Calculated properties

rhombohedral ZrAu₄Ga₂ [R3̄m] by DFT (r2SCAN) -> R(450 nm) 53 %, R(550 nm) 52 %, R(633 nm) 59 %, R(650 nm) 59 %
rhombohedral Sn₂Te₂Se [R3̄m] by r²SCAN+rVV10 -> R(450 nm) 43 %, R(550 nm) 36 %, R(633 nm) 49 %, R(650 nm) 49 %